According to ωB97M-V/SMD//B3LYP-D4 with no outer waters, [InF4(H2O)2]- in aqueous media (octahedral, singlet) has an intrinsic atomic orbital charge on In of 1.67 e, a mean intrinsic atomic orbital charge per F ligand of -0.74 e, a mean intrinsic atomic orbital charge per water ligand of 0.14 e and an intrinsic atomic orbital charge on the most positive H of 0.433 e.
At the ωB97M-V/SMD//B3LYP-D4 with no outer waters level, [In(C3H2O4)2(H2O)2]- in aqueous media (octahedral, singlet, ligand bound by 4 carboxyl O; ligand, in any protonation state: malonate) (remark: a structure keeps a stray imaginary mode) shows an intrinsic atomic orbital charge on In of 1.57 e, a mean intrinsic atomic orbital charge per malonate ligand of -1.45 e, a mean intrinsic atomic orbital charge per water ligand of 0.17 e and an intrinsic atomic orbital charge on the most positive H of 0.439 e.